[r2SCAN with semicore states] amorphous InGaZnO4, O atom (bonded to 2 In and 2 Ga at 1.92 to 2.16 Å), defect-free, quenched sample 5 (remark: such values missed their lab check; a learned potential made the glass): quadrupole coupling C_Q of ¹⁷O = 2.49 MHz